When intermetallic Mg4In10Ga (I4/m, tetragonal) is calculated with r²SCAN, the reflectance at a wavelength of 450 nm is 77 %, the reflectance at a wavelength of 550 nm is 81 %, the reflectance at a wavelength of 633 nm is 83 % and the reflectance at a wavelength of 650 nm is 83 %.
When La6YS8 (lanthanum yttrium sulfide) (Fm-3m, cubic) is calculated with r²SCAN+rVV10, the reflectance at a wavelength of 450 nm is 12 %, the reflectance at a wavelength of 550 nm is 10 %, the reflectance at a wavelength of 633 nm is 13 % and the reflectance at a wavelength of 650 nm is 17 %.
When Rb3Ag2MgBr9 (rubidium silver magnesium bromide) (P-3m1, trigonal) is calculated with r²SCAN+rVV10, the reflectance at a wavelength of 450 nm is 2 %, the reflectance at a wavelength of 550 nm is 5 %, the reflectance at a wavelength of 633 nm is 9 % and the reflectance at a wavelength of 650 nm is 8 %.
We ran r²SCAN on intermetallic TaCoNiZn (F-43m, cubic) and found that its reflectance at a wavelength of 450 nm is 43 %, its reflectance at a wavelength of 550 nm is 52 %, its reflectance at a wavelength of 633 nm is 60 % and its reflectance at a wavelength of 650 nm is 60 %.
When FeIrZn (Imm2) is calculated with r²SCAN, the reflectance at a wavelength of 450 nm is 55 %, the reflectance at a wavelength of 550 nm is 55 %, the reflectance at a wavelength of 633 nm is 56 % and the reflectance at a wavelength of 650 nm is 57 %.
When Au7InGe2 (I4/mmm) is calculated with r²SCAN, the reflectance at a wavelength of 450 nm is 59 %, the reflectance at a wavelength of 550 nm is 66 %, the reflectance at a wavelength of 633 nm is 75 % and the reflectance at a wavelength of 650 nm is 76 %.
When La4ReBr5 (lanthanum rhenium bromide) (C2/m, monoclinic) is calculated with r²SCAN+rVV10, the reflectance at a wavelength of 450 nm is 33 %, the reflectance at a wavelength of 550 nm is 28 %, the reflectance at a wavelength of 633 nm is 30 % and the reflectance at a wavelength of 650 nm is 30 %.
When intermetallic La7Ru2Ga2 (Imm2, orthorhombic) is calculated with r²SCAN, the reflectance at a wavelength of 450 nm is 58 %, the reflectance at a wavelength of 550 nm is 59 %, the reflectance at a wavelength of 633 nm is 59 % and the reflectance at a wavelength of 650 nm is 59 %.
When ZnInSnSe4 (zinc indium tin selenide) (Imma, orthorhombic) is calculated with r²SCAN+rVV10, the reflectance at a wavelength of 450 nm is 33 %, the reflectance at a wavelength of 550 nm is 29 %, the reflectance at a wavelength of 633 nm is 27 % and the reflectance at a wavelength of 650 nm is 26 %.
When intermetallic Sc4Ru2Zn (R-3m, rhombohedral) is calculated with r²SCAN, the reflectance at a wavelength of 450 nm is 49 %, the reflectance at a wavelength of 550 nm is 54 %, the reflectance at a wavelength of 633 nm is 58 % and the reflectance at a wavelength of 650 nm is 58 %.
We ran r²SCAN on intermetallic Ta3V8Ir (R3m, rhombohedral) and found that its reflectance at a wavelength of 450 nm is 58 %, its reflectance at a wavelength of 550 nm is 62 %, its reflectance at a wavelength of 633 nm is 63 % and its reflectance at a wavelength of 650 nm is 62 %.
We ran r²SCAN on ZrPd6Pt (P4/mmm) and found that its reflectance at a wavelength of 450 nm is 60 %, its reflectance at a wavelength of 550 nm is 63 %, its reflectance at a wavelength of 633 nm is 58 % and its reflectance at a wavelength of 650 nm is 57 %.
When LaPt2As2 (lanthanum platinum arsenide) (P4/nmm, tetragonal) is calculated with r²SCAN, the reflectance at a wavelength of 450 nm is 46 %, the reflectance at a wavelength of 550 nm is 44 %, the reflectance at a wavelength of 633 nm is 45 % and the reflectance at a wavelength of 650 nm is 45 %.
We ran r²SCAN on WRuP (tungsten ruthenium phosphide) (Pnma, orthorhombic) and found that its reflectance at a wavelength of 450 nm is 52 %, its reflectance at a wavelength of 550 nm is 56 %, its reflectance at a wavelength of 633 nm is 53 % and its reflectance at a wavelength of 650 nm is 53 %.
We ran r²SCAN on BaRuRhP2 (I-4m2) and found that its reflectance at a wavelength of 450 nm is 38 %, its reflectance at a wavelength of 550 nm is 43 %, its reflectance at a wavelength of 633 nm is 43 % and its reflectance at a wavelength of 650 nm is 42 %.
When Zr2Zn16In (R3m) is calculated with r²SCAN, the reflectance at a wavelength of 450 nm is 60 %, the reflectance at a wavelength of 550 nm is 55 %, the reflectance at a wavelength of 633 nm is 57 % and the reflectance at a wavelength of 650 nm is 57 %.
When TaNi2Au (I-4m2) is calculated with r²SCAN, the reflectance at a wavelength of 450 nm is 58 %, the reflectance at a wavelength of 550 nm is 55 %, the reflectance at a wavelength of 633 nm is 53 % and the reflectance at a wavelength of 650 nm is 53 %.
We ran r²SCAN on Mg2NiRuGe2 (magnesium nickel ruthenium germanide) (Ibam, orthorhombic) and found that its reflectance at a wavelength of 450 nm is 38 %, its reflectance at a wavelength of 550 nm is 46 %, its reflectance at a wavelength of 633 nm is 52 % and its reflectance at a wavelength of 650 nm is 52 %.
We ran r²SCAN on V4AuGeC2 (P-6m2) and found that its reflectance at a wavelength of 450 nm is 53 %, its reflectance at a wavelength of 550 nm is 53 %, its reflectance at a wavelength of 633 nm is 60 % and its reflectance at a wavelength of 650 nm is 60 %.
When LaYPSe (R3m, rhombohedral) is calculated with r²SCAN+rVV10, the reflectance at a wavelength of 450 nm is 29 %, the reflectance at a wavelength of 550 nm is 20 %, the reflectance at a wavelength of 633 nm is 11 % and the reflectance at a wavelength of 650 nm is 9 %.
We ran r²SCAN+rVV10 on La6AsP2Te3 (C2/m, monoclinic) and found that its reflectance at a wavelength of 450 nm is 28 %, its reflectance at a wavelength of 550 nm is 27 %, its reflectance at a wavelength of 633 nm is 20 % and its reflectance at a wavelength of 650 nm is 19 %.
When Sc2SbSe (Pmmn, orthorhombic) is calculated with r²SCAN, the reflectance at a wavelength of 450 nm is 38 %, the reflectance at a wavelength of 550 nm is 36 %, the reflectance at a wavelength of 633 nm is 35 % and the reflectance at a wavelength of 650 nm is 35 %.
When intermetallic Zr2CoGa3 (P6_3/mmc, hexagonal) is calculated with r²SCAN, the reflectance at a wavelength of 450 nm is 47 %, the reflectance at a wavelength of 550 nm is 48 %, the reflectance at a wavelength of 633 nm is 48 % and the reflectance at a wavelength of 650 nm is 48 %.
When intermetallic Mg2IrPt (Fm-3m, cubic) is calculated with r²SCAN, the reflectance at a wavelength of 450 nm is 61 %, the reflectance at a wavelength of 550 nm is 68 %, the reflectance at a wavelength of 633 nm is 69 % and the reflectance at a wavelength of 650 nm is 70 %.